DFT results

According to r²SCAN, Co<sub>4</sub>PdPt<sub>3</sub> in #139 has a volume of 13.3 Å³ per atom. According to HSE06, 3R-InCuO<sub>2</sub> has a calculated band gap of 1.68 eV. According to LDA, Ru<sub>2</sub>Ga<sub>3</sub> in #139 has a formation energy of -0.34 eV per atom. At the r²SCAN+rVV10 level, In<sub>2</sub>Ga<sub>4</sub>NP<sub>4</sub>As in #1 (biaxially strained by +1% in the (100) plane, cell otherwise fixed) shows an energy relative to the unstrained cell of 2.571 meV/atom and a mean in-plane stress, positive in tension of 1.983 GPa. At the r²SCAN+D3(BJ)-ATM level, Sr<sub>3</sub>Sc<sub>2</sub>O<sub>5</sub>Te in #123 (remark: doubtful) shows a hole mass (harmonic mean over directions) of 0.660 m_e. According to r²SCAN, Fe3PtB2 in Fmm2 (on the lattice of Fe3NiB2) has a net magnetic moment of 1.18 μB per atom. At the GGA-PBEsol level, Mo<sub>4</sub>Al<sub>3</sub>Pt in #42 shows a calculated band gap of 0.00 eV. At the r²SCAN level, ordered Hg<sub>0.4</sub>Zn<sub>0.6</sub>S<sub>0.6</sub>Se<sub>0.4</sub> in #160 shows a calculated smallest direct gap of 0.371 eV. At the r²SCAN+rVV10 level, Ni<sub>2</sub>Ge in #59 shows a volume of 11.6 Å³ per atom. According to r²SCAN, SrLa2TiO6 in R-3 has a volume of 14.7 Å³ per atom. At the LDA level, GaAl3As2Sb2 in P-4m2 (on the lattice of GaAl3P2Sb2) shows a calculated smallest direct gap of 0.882 eV. According to r²SCAN, W2CuNi in Pmm2 has a calculated band gap of 0.00 eV. According to HSE06, ordered Hg<sub>0.25</sub>Cd<sub>0.75</sub>S<sub>0.5</sub>Se<sub>0.5</sub> in #25 has a formation energy of -0.65 eV per atom. At the PET-OMat-S (machine-learned potential) level, InSbO<sub>3</sub> in #160 shows an elastic constant C44 of 13.17 GPa, a Poisson's ratio (Hill average) of 0.360, a longitudinal speed of sound in a polycrystal of 4.138 km/s, a transverse speed of sound in a polycrystal of 1.934 km/s and an elastic Debye temperature of 254.7 K. At the GGA-PBEsol level, CsGeF<sub>3</sub> in #161 (remark: doubtful) shows a mean electron effective mass of 0.82 electron masses. According to r²SCAN, ordered Si<sub>0.5</sub>Ge<sub>0.25</sub>Sn<sub>0.25</sub> in #8 (-1% uniaxial strain parallel to [010]) (remark: without LO-TO splitting) has a highest zone-center phonon frequency of 436 cm⁻¹.